Within GGA-PBEsol, rhombohedral ScGaO3 in #148 (on the lattice of GaAlO3) is found to have an average nearest-neighbour interatomic distance of 1.871 Å and a ⟨d⟩ from the Sc site to its 6 NNs of 2.017 Å.
Within r2SCAN+D3(BJ), cubic lithium chloride (LiCl) in #216 (remark: doubtful) is found to have an average nearest-neighbour interatomic distance of 2.340 Å and a minimum pair distance r_min around Li sites of 2.340 Å.
InAlO3 in R32 (on the lattice of InGaO3) was studied in GGA-PBE, where its average nearest-neighbour interatomic distance equals 2.034 Å and its ⟨d⟩ from the Al site to its 6 NNs equals 2.014 Å.
cubic cesium calcium hydride (CsCaH3) in #221 (+2% biaxial strain in the (111) plane, other dimensions held) was studied in DFT-LDA, where its average nearest-neighbour interatomic distance equals 2.448 Å, its smallest first-neighbour distance of hydrogen equals 2.264 Å and its maximum first-shell bond length around hydrogen equals 2.264 Å.